r²SCAN on HSE06 geometries run on ZnGaInO4 [#10], V_Ga-Sn_In complex, Ga and Zn ordered in rows, charge -1, spin 1/2, on the In site with 6 O at a mean 2.19 Å, about C1 symmetry, nucleus: Sn with 6 O at 2.01 to 2.14 Å, part of the defect, 4.86 Å from the atom with the most spin finished: net spin within the atom's Voronoi cell = 0.000 electrons
PBEsol on HSE06 geometries run on 4H-SiC, point defect Cu_Si, 4H polytype, charge +1, spin 1, on the hexagonal site of Si, about C1 symmetry, nucleus: Si with 4 C at 1.88 to 1.89 Å, 1.88 Å from the atom with the most spin finished: net spin within the atom's Voronoi cell = 0.010 electrons